compound; symmetry; system; method; EA [eV]
orthorhombic ordered Si₀.₅Ge₀.₅; Imm2, orthorhombic; (010) slab, 5.9 Å thick hydrogen-passivated film; PBEsol; 3.34
rhombohedral InAlO₃; R3m, rhombohedral; (11-20) slab, 4.9 Å thick; PBEsol; 4.92
chalcopyrite AgInSe2; I-42d; (110) surface, 4.4 Å film; LDA; 4.15
Cd2ZnS2Se; I-4m2; (100) surface, 4.1 Å film; PBE0@PBE; 2.99